According to r2SCAN, Mn2GaSi in #162 has a site magnetic moment (max.) of 3.30 Bohr magnetons, a Js of 1.20 T, an absolute value of the spin polarization at EF of 9 % and a min(E_non-FM) − EFM of 5 meV per magnetic atom. At the r2SCAN level, Li2AuF6 in P42/mnm shows a site magnetic moment (max.) of 0.40 Bohr magnetons, a Js of 0.00 T and a min(E_non-FM) − EFM of -28 meV per magnetic atom.